Simulation summary

Formula, System, Theory, Remark, Result
reactant-side complex along the gas-phase abstraction path from HfF₄ + CH₃ to HfF₃ + CH₃F, doublet, PW6B95-D3(BJ)//ωB97X-D3(BJ), not checked against measurements; strong spin-orbit coupling is left out, enthalpy relative to the separated reactants at 298 K -21.9 kJ/mol
heavily nitrogen-doped 4H-SiC (P6_3mc) with 1.56% carbon-site substitution (7.6×10²⁰ cm⁻³), "periodic array of neutral dopants, site beside 4 Si (quasi-cubic), at the undoped r2SCAN lattice, a competing form, moved to the site beside 4 Si (hexagonal), site symmetry 3m", r²SCAN, not checked against measurements, E_rel vs. the preferred configuration of 3m site symmetry 0.01 eV; mean nearest-neighbour distance of nitrogen 1.913 Å; smallest interatomic separation between N and its nearest neighbors (NN) 1.912 Å; longest N nearest-neighbor bond length 1.916 Å; deviation of the nitrogen position from the ideal site 0.00 Å
polar orthorhombic (Pca21) ZrO2 with Sr on 3.12% of the cation sites and compensating vacancies on 1.56% of the O sites, "(111) film at +2% biaxial strain, one quasi-random Zr31SrO63 cell, single domain, axis 1 the long one and 3 along the polarization as counted from fluorite", r²SCAN, not checked against measurements, C44 73 GPa; C55 53 GPa; C66 87 GPa
Mo(110) (clean surface), "H2 adsorbed on a full inhibitor layer of hexafluoroacetylacetone (enol) (bound by Hhfac → C5HO2F6* + ½ H2; 2.6 per nm²), 1.54 nm² cell", r2SCAN+rVV10, -, "closest H···Mo contact, H of the molecule to Mo of the surface 1.89 Å; Δd/d0 of the molecule's most elongated H-H bond upon adsorption 15 %; Bader net charge of the adsorbate -0.12 e"
low quartz (SiO₂), "Pt-for-Si substitution, charge 0, spin 1, about C2 symmetry, nucleus: Pt with 4 O at 1.87 to 1.89 Å, part of the defect and with the most spin", PBEsol on HSE06 geometries, "transition-metal guests' couplings missed their lab check; much of the isotropic part may be the PAW potential's error; the orbital term is left out, and may be large", isotropic hyperfine interaction a_iso with platinum-195 -541 MHz
amorphous Al2O3 with 7.2 OH per nm², "reaction O-H* + MoOCl4 → O-MoOCl3* + HCl at a full inhibitor layer of (dimethylamino)trimethylsilane (bound by SiMe3(NMe2) + H* → SiC3H9* + C2H7N; 2.7 per nm²), 1.11 nm² cell, gas at 10 Pa", transition-state theory on HSE06-D3(BJ)//r2SCAN+rVV10, not checked against measurements; one patch of a glass that a learned potential made; the slab has a lower form; with estimated vibrations, "log10(net TOF / s⁻¹) at 250 °C, without competing reactions -5.7; log10(net TOF / s⁻¹) at 400 °C, without competing reactions -4.6; log10(net TOF / s⁻¹) at 550 °C, without competing reactions -3.8"
porous low-k organosilicate glass (SiCOH) with two methyl groups per three Si atoms (simulated as Si₂₇C₁₈O₄₅H₅₄), "reaction Si-O + HF → Si-F + H-O of one molecule with one Si-O bond, at one 1.64 Å bond picked for a low transition state, with the attacked Si bonded to 3 O and 1 C, and the leaving O to 2 Si at an angle of 128° to the bond", r2SCAN+rVV10, the glass is a bond-switching model, zero-point correction ΔE_ZPE for the intact molecule adjacent to the bond before reaction (vs. isolated molecule and pristine glass) 0.08 eV; ZPE of the transition state minus that of the free gas and the empty glass 0.01 eV; ΔZPE of reaction (vs. free molecule + bare glass) 0.08 eV
hexagonal MoSi₂(10-11) surface reaction Si₂H₆(ad) + I(ad) → SiH₃SiH₂(ad) + HI(ad) (Si termination), -, RPBE//rev-vdW-DF2, not checked against measurements; the surface itself rearranges; a bond is so stretched that an adsorbate may be little more than its pieces, reaction energy with each species adsorbed separately 0.75 eV